r²SCAN+rVV10 run on alpha-cristobalite SiO2 (101) surface carrying 4.9 × 10¹⁴ single silanols/cm², band of the O-C stretch of CH3 bonded to O (the 3rd highest in wavenumber of 3 such; one mode per cell) at the reacting site before the step O-Hf(OMe)3* → O-HfH(OMe)2* + H2C=O (earlier: Hf(OMe)4 monomer binds at O-H and loses OMe as MeOH), 1.6 nm² cell (remark: such values missed their lab check in r2SCAN+rVV10) finished: ν̃_harm = 1066 cm^-1, harmonic band position after H → D exchange = 1047 cm^-1
HSE06 ΔSCF on r²SCAN+rVV10 geometries run on hydroxylated wurtzite ZnO(0001) surface with 5.6 OH per nm² in bridge sites, Si atom (bonded to 3 H and N, and to O of the surface; one of 2 alike) of intact adsorbed trisilylamine, coverage 0.92 per nm² (remark: not checked against measurements; the slab has an unscreened polarization field; at best metastable, as a reacted form is lower; a bond of the surface opens) finished: shift in Si 2p3/2 binding energy from that of Si bonded to 3 H and N in SiH3(NSi2H6) vapor = -2.74 eV
B3LYP-D4/C-PCM run on first TS of acid hydrolysis of the Si–O bond of Si(OH)2F–OSi(OH)3 (SiO2 cluster model) with H3O⁺ in aqueous solution, 6 further explicit waters, etchant at 1 mol/L, associative path; at this point: Si-O forms and H transfer finished: d(Si–O) for the bond to the leaving group = 1.646 Å, magnitude of the imaginary wavenumber = 606 cm^-1, interatomic distance r(Si-O) for the developing bond = 1.941 Å, entering group–reaction centre–leaving group angle = 84 deg
LAK on r²SCAN geometries run on amorphous In-Ga mixed oxide with a molar In-to-Ga ratio of 2:1, In atom (bonded to 5 O; to 6 O without the defect; 2.52 Å from the defect) at an O vacancy (charge +2; the missing O was bonded to 2 In and 1 Ga; nearest metals Ga at 2.0 Å, In at 2.0 Å, In at 2.5 Å, In at 3.4 Å and In at 3.4 Å) (remark: such values missed their lab check, which had only other elements; a learned potential made the glass) finished: quadrupole coupling constant C_Q of ¹¹⁵In = 281 MHz
RPBE//r²SCAN+rVV10 run on H-terminated Si(110) (one H per surface Si atom), etch step (*Si)(*SiH)SiF2 + HF(g) + HF(g) → (*Si)SiF3 + *SiH2 + HF(g) (HF breaking the Si-Si chain bond, with a second HF as the proton's relay; once the site has reacted with 1 HF), 1.25 nm² cell (remark: not checked against measurements; other bonds change too) finished: energy of reaction for infinitely separated reactants and products = -0.12 eV, relative energy of the adsorbed product state (separated reactants = 0) = -0.24 eV, E_des of the gaseous product = 0.12 eV
DD-RSH-CAM run on tetragonal ordered Ga0.5Al0.5Sb (P-4m2), zinc at an interstitial site, an ordered alloy (remark: a lower state may be missing; spin-orbit coupling matters here, and is left out; this method missed its lab check) finished: (+1/0) charge transition level above the VBM = 0.98 eV, (+1/0) charge transition level below the CBM = 0.18 eV
TASK on r²SCAN+rVV10 geometries run on 2H-MoSe2 (P63/mmc) with a substitutional P_Se density of 3.2×10²⁰ cm⁻³ (1% of the Se sublattice), bulk layered crystal, periodic array of neutral dopants, at the undoped r2SCAN+rVV10 lattice, no spin-orbit coupling (remark: not checked against measurements) finished: Fermi level position below the valence band maximum = 0.141 eV, EC − EF = 1.308 eV
HSE06 ΔSCF on r²SCAN geometries run on amorphous Ga-Zn mixed oxide with a molar Ga-to-Zn ratio of 1:5, Zn atom (neighbours O at 1.89, 1.92 and 1.97 Å; nearest metal Zn at 2.82 Å; 2.06 Å from the defect) at an O vacancy (charge +2; the missing O was bonded to 4 Zn; nearest metals Zn at 2.1 Å, Zn at 2.4 Å, Zn at 2.6 Å, Zn at 3.0 Å and Ga at 3.2 Å) (remark: not checked against measurements; a learned potential made the glass; includes a lasting rearrangement of the glass; without the cell's charged background, about 0.2 eV higher per unit of positive charge) finished: Zn 2p BE shift vs. mean Zn BE of the defect-free film = 1.03 eV